formula; symmetry; case; functional; DFT-MD volume of the crystalline solid at 600 K [Å^3/atom]
Ti₆Fe₇Zn₅; R-3m, no. 166; temperature: 600, phases: crystal; r²SCAN; 14.16
CoAuO₂; R-3m, no. 166; temperature: 600, phases: crystal; r²SCAN; 11.13